First-principles data

Compound, Space group, Theory, Remark, Electron effective mass [mₑ]
Rb2HgGeSe4, I-4, DFT (r2SCAN), -, 0.33
CuAgHgI4, I-4, BEEF-vdW, -, 0.26
RaMgSbH, P3m1, DFT (r2SCAN), -, 0.29
Al4CO4, I-4, DFT (PBEsol), -, 0.35
triclinic ordered AlTe0.25Se0.75At, P1, TASK, doubtful, 0.46
orthorhombic RhGaS, Pmn2_1, DFT (PBEsol), doubtful: the gap is so narrow that the bands may be inverted, 0.69
monoclinic Ba5MgS6, C2/m, r²SCAN+D3(BJ)-ATM, doubtful, 0.48
monoclinic NaAlS2, C2, DFT (r2SCAN), -, 0.44